| crystal | system | method | remark | quadrupole coupling C_Q of ¹⁷O [MHz] | field-gradient asymmetry η |
|---|---|---|---|---|---|
| am-InGaZnO<sub>4</sub> | O atom (bonded to 2 In, 1 Ga and 1 Zn; 2.98 Å from the defect) at an O vacancy (charge 0; the missing O was bonded to 2 Ga and 1 Zn; nearest metals Ga at 1.6 Å, Zn at 1.6 Å, Ga at 1.7 Å, Zn at 3.1 Å and In at 3.3 Å) | r2SCAN | such values missed their lab check; a learned potential made the glass | 2.19 | 0.50 |